Simulation summary

MnTiO$_{4}$ (P2$_{1}$/c, #14), (001) in-plane biaxial strain of -2% | PBEsol | calculated min. direct gap: 0.730 eV
PbFeCu (P4/nmm, #129), lattice parameters set to CuFeSb values | r2SCAN (remark: doubtful) | element-resolved orbital moment for the most magnetic element: 0.048 μ_B
SnBa$_{3}$O$_{4}$ (Amm2, #38) | HSE06+BSE | median optical transition energy E$_{med}$: 6.180 eV
Al$_{7}$As$_{4}$Sb$_{3}$ (R3, #146) | HSE06 | electron effective mass m*: 0.32 m₀